First-principles data

With PBEsol on HSE06 geometries, we obtain for a pair made of aluminum on the silicon site and aluminum on the silicon site in 4H-silicon carbide (P63mc, hexagonal) (4H polytype, charge -1, spin 1/2, on the hexagonal site of Si and the hexagonal site of Si, about Cs symmetry, nucleus: Si with 4 C at 1.83 to 1.90 Å, 1.83 Å from the atom with the most spin, mean of 2 alike) (remark: the isotropic part lacks core polarization) an isotropic ²⁹Si hyperfine coupling a of 11.3 MHz and an axial ²⁹Si hyperfine coupling b (A∥ = a + 2b) of 0.00 MHz.